DFT results

compound & symmetry & case & functional & E$_{vac}$ − E$_{VBM}$ [eV] \\
\hline
Nb$_2$CO$_2$Se (100) & No. 4 & 16.3 Å thick film & DFT (PBEsol) & 6.6 \\
Ta$_2$O$_5$ (010) & No. 59 & 13.0 Å thick film & DFT (PBEsol) & 5.6 \\